| formula | symmetry | case | functional | remark | result |
|---|---|---|---|---|---|
| RhTeCl | C2/m | +1.2% shear strain between [001] and [010] | HSE06+D3 | - | mean nearest-neighbour distance 2.518 angstrom; shortest Cl–X distance (X in the first shell) 2.502 angstrom; maximum distance from Cl to its first-shell neighbors 2.527 angstrom |
| NbCo4Al3 | I4/mmm | +2% biaxial strain in the (001) plane, other dimensions held | r2SCAN | - | mean nearest-neighbour distance 2.528 angstrom; shortest Nb–X distance (X in the first shell) 2.558 angstrom; maximum distance from Nb to its first-shell neighbors 2.558 angstrom |
| Ba5Sb2OSe | P4/mmm | on the lattice of Ba5Bi2OSe | HSE06 | - | mean nearest-neighbour distance 3.145 angstrom; average nearest-neighbor distance at the 9-coordinate Sb site 3.701 angstrom |
| KLaHf2O6 | P4/mmm | on the lattice of KLaTi2O6 | r2SCAN | - | mean nearest-neighbour distance 2.102 angstrom; average nearest-neighbor distance at the 6-coordinate Hf site 1.968 angstrom |
| VMnFe4 | F-43m | on the lattice of VMoFe4 | r2SCAN | doubtful | mean nearest-neighbour distance 2.505 angstrom; average nearest-neighbor distance at the 16-coordinate Mn site 2.814 angstrom |
| B1 magnesium telluride | - | +1% uniaxial strain along [001], other dimensions held | HSE06 | - | mean nearest-neighbour distance 2.962 angstrom; shortest Te–X distance (X in the first shell) 2.962 angstrom; maximum distance from Te to its first-shell neighbors 2.992 angstrom |
| WTiS2Se2 | P3m1 | on the lattice of WZrS2Se2 | r2SCAN+rVV10 | - | mean nearest-neighbour distance 2.514 angstrom; average nearest-neighbor distance at the 6-coordinate Ti site 2.454 angstrom |
| InMnGaH6 | P312 | - | PBEsol | - | mean nearest-neighbour distance 1.738 angstrom; lattice parameter along the a axis 4.321 angstrom |